* Au$_2$AgSc (space group Pmmn): r2SCAN meta-GGA modulus of elasticity in shear 35.9 GPa, Young's modulus (Y) 98.0 GPa, Poisson's coefficient ν 0.36, crystal density 12.6 g/cc, bulk modulus −V(∂P/∂V) 117 GPa, universal anisotropic index 0.94
* TlKSeO$_4$ (space group Cmcm): r2SCAN meta-GGA n-type DOS effective mass 3.0 m₀, effective density of states for electrons at T = 300 K 1.3e+20 cm⁻³, energy difference between the first and second conduction bands 0.00 eV, effective mass (holes) 0.98 m₀, DOS effective mass m*$_{DOS}$ (holes) 2.7 m₀, N$_V$ (300 K) 1.1e+20 cm⁻³
* Al$_2$ScY$_4$ (space group R$\bar{3}$m): r2SCAN meta-GGA real part of the dielectric function at 633 nm -2.3, imaginary part of the dielectric function at 633 nm 15
* SnSr$_2$Se$_4$ (space group P2$_1$/c): HSE06 hybrid DFT theoretical bandgap energy 1.95 eV
* AlCuTa (space group Amm2): r2SCAN meta-GGA tantalum 5d density of states at the Fermi energy per eV per tantalum atom 0.81, copper 3d density of states at the Fermi energy per eV per copper atom 0.14, aluminum 3p density of states at the Fermi energy per eV per aluminum atom 0.13
* EuLi$_2$GeSeS$_3$ (space group Cm): r2SCAN meta-GGA V$_{zz}$ at the Se nucleus 31.8 ×10²¹ V/m², EFG asymmetry (Se) 0.16
* SrCu3Zn (space group Imma): r2SCAN meta-GGA bulk modulus K 65 GPa
* Zn$_3$NiSr$_4$ (space group Pmm2): r2SCAN meta-GGA C44 18.4 GPa, C55 15.7 GPa, C66 14.4 GPa
* YSrBO$_4$ (space group P2$_1$/m): HSE06 hybrid DFT theoretical min. direct gap 6.24 eV, bandgap calculated with spin–orbit coupling (SOC) 6.13 eV
* RhScSi$_2$ (space group Pnma): r2SCAN meta-GGA ρλ product along the least favorable axis 122 ×10⁻¹⁶ Ω m²
* YRh4CuSn2 (space group R-3m): r2SCAN meta-GGA bulk modulus K 149 GPa
* orthorhombic distrontium germanide: r²SCAN + SOC valence-band spin-splitting energy 0.00 meV, spin-splitting coefficient α$_{VB}$ 0.00 eV Å, spin-orbit-induced spin splitting in the conduction band 0.00 meV, conduction-band spin-splitting constant α 0.00 eV Å
* Sn$_7$F$_{16}$ (space group C2/c): r²SCAN+rVV10 V/N 16.5 A^3/atom
* ReLiKF$_6$ (space group P$\bar{3}$1c): r2SCAN meta-GGA energy above the ground-state hull 20 meV atom⁻¹, cohesive energy per atom 4.44 eV/atom, crystal density 4.12 g/cc, spin-orbit-corrected formation energy per atom -2.737 eV/atom
* NbBaCsO$_4$ (space group P2$_1$/m): r²SCAN+rVV10 Nb–O nearest-neighbor distance 1.84 Å, Ba–O nearest-neighbor distance 2.61 Å, Cs–O nearest-neighbor distance 3.00 Å
* InNi$_6$Sc$_{13}$ (space group R$\bar{3}$m): r2SCAN meta-GGA ρλ product along the least favorable axis 53.8 ×10⁻¹⁶ Ω m²